First-principles data

transition-state theory on optB88-vdW//r²SCAN+rVV10 (no better than guessing on published processes) run on bare W(110) as against amorphous SiO2 with 4.1 × 10¹⁴ OH/cm², initial uptake of bis(acetylacetonato)dicarbonylruthenium with no inhibitor, precursor gas at 10 Pa (remark: r2SCAN+rVV10 missed its lab check on sticking probabilities; first steps on ideal surfaces, not a film's selectivity; one patch of a glass that a learned potential made; the slab has a lower form; this approach missed its lab check on selectivity; uptake on SiO2 is rough; uptake on W(110) may be too high) finished: log10 uptake rate on W(110) minus log10 uptake rate on SiO2 at 250 °C = 9.8, log10 uptake rate on W(110) minus log10 uptake rate on SiO2 at 350 °C = 8.8